| Compound | Space group | System | Theory | Result |
|---|---|---|---|---|
| Ta₁₀Ge₇(10-10) surface | P-31m, trigonal | 13.4 Å thin film | r2SCAN | mean distance to the closest neighbouring atom 2.623 Å; z_max − z_min of the slab's atomic positions 12.17 Å; separation of the closest pair of atoms 2.535 Å |
| Y₂CuAl₃(11-20) surface | P3m1, trigonal | 8.9 Å thin film | r2SCAN | mean distance to the closest neighbouring atom 2.699 Å; z_max − z_min of the slab's atomic positions 7.101 Å; separation of the closest pair of atoms 2.477 Å |
| Mg₄CuZn | - | (100) slab, roughly 13 Å in thickness, outermost Mg sites occupied by Cd | PBEsol | mean distance to the closest neighbouring atom 2.673 Å; vertical height h between the lowest and highest atoms 11.42 Å; substituent–host nearest-neighbor distance in the film 2.665 Å |
| Fe₃AlSi₂(110) surface | P4/mmm, tetragonal | 3.9 Å thin film | r2SCAN | mean distance to the closest neighbouring atom 2.410 Å; z_max − z_min of the slab's atomic positions 2.743 Å; separation of the closest pair of atoms 2.372 Å |